Simulation summary

LiTlZnSe2 (C2/m, monoclinic) was studied in r²SCAN+rVV10, where its theoretical maximum bandgap in the neighbourhood of the Fermi energy equals 1.750 eV and its theoretical ε(lowest unoccupied) − ε(highest occupied) equals 1.750 eV.
The (001) surface of Sc2Zr2N3 (C2/m) (5.4 Å film) was studied in DFT-HSE06, where its theoretical energy gap equals 0.00 eV.
Within DFT-PBEsol, VMoMnFeAl (R3m, rhombohedral) (remark: without LO-TO splitting) is found to have a maximum zone-center phonon frequency (no LO-TO splitting) of 379 cm⁻¹.
Within PET-MAD-S 1.6+D3(BJ) (machine-learned potential), neutral In on the Al site (InAl) (site 2 of 2) in ordered In0.25Al0.75Sb (I-42m, tetragonal) (32-atom supercell, referenced to the pure elements) is found to have a formation enthalpy of 0.14 eV.
Within DFT-HSE06, the (010) ordered Cs0.4Li0.6At surface (C2/m, monoclinic) (film thickness 9.6 Å) is found to have an average nearest-neighbor distance of 3.041 Å, a height difference between the highest and lowest nuclei in the film of 8.722 Å and a minimum nearest-neighbour distance of 2.727 Å.
Within DFT-r2SCAN, a neutral La vacancy (VLa) in LaRhGa (P63/mmc, hexagonal) (supercell of 24 atoms) (remark: doubtful: the average over energy may be far from the value at the Fermi level itself, and can even change the other way) is found to have a N(E) within ~0.4 eV of EF of 0.663 states/eV per atom.
Within vdW-DF3-opt1, HfTiPd4Al2 (P-6m2, hexagonal) (remark: doubtful: it includes the strain energy of another functional's geometry) is found to have a heat of formation of -0.76 eV/atom.
Within DFT-PBEsol, the (001) surface of AlP (P42/mnm) (11.7 Å film) is found to have a γ_surf of 0.92 J/m2.
Within DFT-r2SCAN, the (100) ZrCoBC surface (P4/nmm, tetragonal) (film thickness 10.1 Å) is found to have a γ_surf of 3.05 J/m2.
As incorporated on the O sublattice (AsO) (site 2 of 3) in zinc sulfate (Pnma, orthorhombic) (As doping level: 6.25%) was studied in mBJ, where its cell spin magnetic moment equals 1 Bohr magnetons and its largest on-site spin moment equals 0.508 Bohr magnetons.
A neutral Ga interstitial (Ga(i)) in Sr2IrGa2 (C2/m, monoclinic) (supercell of 30 atoms) was studied in mBEEF, where its N(E) within ~0.4 eV of EF equals 0.615 states/eV per atom.
Within r²SCAN+SOC, Zr incorporated on the Sc sublattice (ZrSc) in Sc2NiAl8 (P4/mmm, tetragonal) (1 in every 8 substituted) is found to have a substitution energy E_sub of -0.10 eV.
the (100) AgIn2AsSe2 surface (I-4m2, tetragonal) (film thickness 10.7 Å) was studied in DFT-HSE06, where its ionisation energy equals 4.81 eV.
Ti substituting for Nb (14-fold site) in Nb6CP2 (C2/m) (1 in 18) was studied in DFT-r2SCAN, where its length of lattice vector a equals 10.42 Å, its b-axis lattice constant equals 3.344 Å, its c-axis lattice parameter equals 7.822 Å, its ⟨dNN⟩ at the dopant site equals 2.148 Å and its volume change per atom equals -0.315 %.
Within rev-vdW-DF2, a 2D sheet of 2H-MoSSe (P63mc, hexagonal) (2-layer) (remark: doubtful) is found to have an ionisation energy of 6.09 eV.
the (100) InPS2Se2 surface (C2, monoclinic) (film thickness 8.8 Å) was studied in DFT (LDA), where its ionisation energy equals 5.91 eV.
Within DFT-HSE06, the (110) ordered Hg0.5Zn0.5O surface (I-42d, tetragonal) (film thickness 5.3 Å) is found to have a theoretical energy gap of 2.91 eV.
The (11-20) surface of NaLiBe2P2 (P-3m1) (7.3 Å film) was studied in PBEsol+D3(BJ) (remark: doubtful: it includes the strain energy of another functional's geometry), where its γ_surf equals 1.21 J/m2.
A neutral S vacancy (VS) (site 4 of 7) in Hf3ZrS7Se (Pm, monoclinic) (24-atom supercell, referenced to the pure elements) was studied in MACE-MPA-0+D3(BJ) (machine-learned potential), where its formation enthalpy equals 3.83 eV.
Pt incorporated on the Au sublattice (PtAu) (next to 11 Au and 1 Ti) in TiAu8 (I4/mmm, tetragonal) (1 in every 24 substituted) was studied in r²SCAN+SOC, where its N(E) within ~0.4 eV of EF equals 0.639 states/eV per atom.
Within rVV10, a 2D sheet of Zr2WTiTe8 (C2/m, monoclinic) (1L) is found to have a heat of formation of -0.37 eV/atom.
magnesium sesquicarbide (Pnnm, orthorhombic) was studied in AM05, where its theoretical energy gap equals 1.60 eV.
Within DFT-r2SCAN, a neutral C vacancy (VC) (next to 5 Hf and 1 Zr) in Hf3Zr2C2N3 (I4mm, tetragonal) (supercell of 50 atoms) is found to have a mean outward relaxation of the nearest neighbours around the defect of 0.068 Å and a maximum change in position of a host atom of 0.072 Å.
Within DFT-r2SCAN, Na incorporated on the Li sublattice (NaLi) in Li2Cu2TeO6 (C2/m, monoclinic) (1 in every 8 substituted) is found to have a cell spin magnetic moment of 0.000 Bohr magnetons and a largest on-site spin moment of 0.657 Bohr magnetons.
A neutral Zr vacancy (VZr) in HfZrBi (I4mm, tetragonal) (supercell of 27 atoms) was studied in r²SCAN+SOC, where its N(E) within ~0.4 eV of EF equals 0.630 states/eV per atom.
Within r²SCAN+SOC, the (110) Li2UBr6 surface (C2/m, monoclinic) (film thickness 11.4 Å) is found to have a magnetization M of 0.21 μB/atom.
the (11-20) Ga3AlPAs3 surface (P3m1, trigonal) (film thickness 4.0 Å) was studied in DFT-PBEsol, where its conduction band minimum below the vacuum level equals 3.81 eV.
Within DFT-r2SCAN, CaLa2YIn8 (R3m, rhombohedral) is found to have a V/N of 26.7 A^3/atom.
the (110) IrNiSi surface (F-43m, cubic) (film thickness 7.7 Å) was studied in r²SCAN+rVV10, where its γ_surf equals 2.53 J/m2.
Within DFT-PBEsol, CaMgS2 (Cmcm, orthorhombic) is found to have an electron effective mass of 0.56 m_e.
Within DFT-PBEsol, the (100) Cs3VO2S2 surface (Imm2, orthorhombic) (film thickness 6.5 Å) is found to have an average nearest-neighbor distance of 2.243 Å, a height difference between the highest and lowest nuclei in the film of 3.648 Å and a minimum nearest-neighbour distance of 1.681 Å.
TiMoSe2Te2 (P3m1, trigonal) was studied in r²SCAN+rVV10, where its N(E) within ~0.4 eV of EF equals 0.404 states/eV per atom.